Calculated properties

According to r2SCAN+rVV10 shifted to the HSE06 gap, VCsAt3 (space group P6_3/mmc, #194) has a static refractive index n(0) of 2.06, a high-frequency dielectric constant of 4.26, a n at 589 nm of 2.13, a long-wavelength refractive-index anisotropy of 0.026, a refractive-index anisotropy at 589 nm of 0.031 and a constringence of 21. At the r2SCAN+rVV10 level, InTl2RbCl6 (space group R-3, #148) shows an electron density-of-states effective mass of 7.2 m_0, a 300 K effective density of conduction-band states NC of 4.8e+20 per cm³, an energy separation to the next conduction band of 0.44 eV, a hole effective mass of 2.3 m_0, a mdh* of 2.2 m_0 and a 300 K effective density of valence-band states NV of 8e+19 per cm³.